DFT results

orthorhombic In2Mg5Ca (No. 71) / DFT-r2SCAN / Vzz(Ca): 1.60 ×10²¹ V/m² / quadrupole asymmetry parameter for calcium: 0.20 / Ca NQCC (absolute value): 1.58 MHz / highest nuclear quadrupole resonance frequency of calcium: 0.337 MHz / Vzz(In): 12.6 ×10²¹ V/m² / quadrupole asymmetry parameter for indium: 0.09
monoclinic CoCaC2 (No. 9) / DFT-r2SCAN / Vzz(Ca): -0.90 ×10²¹ V/m² / quadrupole asymmetry parameter for calcium: 0.95 / Ca NQCC (absolute value): 0.887 MHz / highest nuclear quadrupole resonance frequency of calcium: 0.172 MHz / Vzz(Co): 11.2 ×10²¹ V/m² / quadrupole asymmetry parameter for cobalt: 0.92
Na2SnTeO6 (P21/c) / DFT-r2SCAN / Vzz(Na): -0.82 ×10²¹ V/m² / quadrupole asymmetry parameter for sodium: 0.31 / Na NQCC (absolute value): 2.07 MHz / highest nuclear quadrupole resonance frequency of sodium: 1.05 MHz / Vzz(Sn): -1.43 ×10²¹ V/m² / quadrupole asymmetry parameter for tin: 0.97
orthorhombic Mg5TiO10B2 (No. 26) / DFT-r2SCAN / Vzz(Ti): -4.27 ×10²¹ V/m² / quadrupole asymmetry parameter for titanium: 0.58 / Ti NQCC (absolute value): 25.5 MHz / highest nuclear quadrupole resonance frequency of titanium: 5.27 MHz
orthorhombic GaSrGe (No. 44) / DFT-r2SCAN / Vzz(Ga): -0.45 ×10²¹ V/m² / quadrupole asymmetry parameter for gallium: 0.14 / Ga NQCC (absolute value): 1.85 MHz / highest nuclear quadrupole resonance frequency of gallium: 0.926 MHz / Vzz(Ge): -5.59 ×10²¹ V/m² / quadrupole asymmetry parameter for germanium: 0.03
trigonal AgLiGeF6 (No. 163) / DFT-r2SCAN / Vzz(Li): 0.00 ×10²¹ V/m² / Vzz(Ag): -2.58 ×10²¹ V/m² / quadrupole asymmetry parameter for silver: 0.00 / Vzz(Ge): 0.69 ×10²¹ V/m² / quadrupole asymmetry parameter for germanium: 0.00 / Ge NQCC (absolute value): 3.29 MHz
Ba4SbAs2 (I-42d) / r2SCAN+rVV10 / Vzz(Ba): -6.60 ×10²¹ V/m² / quadrupole asymmetry parameter for barium: 0.49 / Ba NQCC (absolute value): 37.7 MHz / highest nuclear quadrupole resonance frequency of barium: 19.6 MHz / Vzz(Sb): 1.50 ×10²¹ V/m² / quadrupole asymmetry parameter for antimony: 0.00
tetragonal Ga2ZnRu4Fe (No. 123) / DFT-r2SCAN / Vzz(Fe): -0.29 ×10²¹ V/m² / quadrupole asymmetry parameter for iron: 0.88 / Vzz(Ru): 1.91 ×10²¹ V/m² / quadrupole asymmetry parameter for ruthenium: 0.36 / Ru NQCC (absolute value): 21.3 MHz / highest nuclear quadrupole resonance frequency of ruthenium: 6.23 MHz
monoclinic PdHg2Tl2Br8 (No. 12) / r2SCAN+rVV10 / Vzz(Tl): -3.51 ×10²¹ V/m² / quadrupole asymmetry parameter for thallium: 0.55
rhombohedral Pt2PdRh4 (No. 166) / DFT-r2SCAN / Vzz(Pd): 4.11 ×10²¹ V/m² / quadrupole asymmetry parameter for palladium: 0.00 / Pd NQCC (absolute value): 65.6 MHz / highest nuclear quadrupole resonance frequency of palladium: 19.7 MHz
rhombohedral Ca3Na2Br6Cl2 (No. 166) / r2SCAN+rVV10 / Vzz(Cl): -1.25 ×10²¹ V/m² / quadrupole asymmetry parameter for chlorine: 0.00 / Cl NQCC (absolute value): 2.48 MHz / highest nuclear quadrupole resonance frequency of chlorine: 1.24 MHz
tetragonal InZrHf2B (No. 123) / DFT-r2SCAN / Vzz(Hf): -62.6 ×10²¹ V/m² / quadrupole asymmetry parameter for hafnium: 0.02 / Hf NQCC (absolute value): 5100 MHz / highest nuclear quadrupole resonance frequency of hafnium: 1093 MHz / Vzz(Zr): -25.1 ×10²¹ V/m² / quadrupole asymmetry parameter for zirconium: 0.00
high-temperature lithium borohydride / DFT-r2SCAN / Vzz(Li): 0.123 ×10²¹ V/m² / quadrupole asymmetry parameter for lithium: 0.00 / Li NQCC (absolute value): 0.119 MHz / highest nuclear quadrupole resonance frequency of lithium: 0.059 MHz / Vzz(B): 0.153 ×10²¹ V/m² / quadrupole asymmetry parameter for boron: 0.00
monoclinic Ir2Ni (No. 12) / DFT-r2SCAN / Vzz(Ni): -2.02 ×10²¹ V/m² / quadrupole asymmetry parameter for nickel: 0.56 / Ni NQCC (absolute value): 7.91 MHz / highest nuclear quadrupole resonance frequency of nickel: 4.16 MHz
Sc4TiIn3 (I4/mmm) / DFT-r2SCAN / Vzz(Sc): -0.81 ×10²¹ V/m² / quadrupole asymmetry parameter for scandium: 0.76 / Sc NQCC (absolute value): 4.31 MHz / highest nuclear quadrupole resonance frequency of scandium: 0.868 MHz / Vzz(Ti): -0.54 ×10²¹ V/m² / quadrupole asymmetry parameter for titanium: 0.00
monoclinic Ga2Au3Te4 (No. 15) / r2SCAN+rVV10 / Vzz(Ga): 4.23 ×10²¹ V/m² / quadrupole asymmetry parameter for gallium: 0.99 / Ga NQCC (absolute value): 17.5 MHz / highest nuclear quadrupole resonance frequency of gallium: 10.1 MHz